| crystal | space group | functional | mean electron effective mass [electron masses] |
|---|---|---|---|
| Br8Hg2K2Ni | C2/m | r2SCAN+U+rVV10 | 10.00 |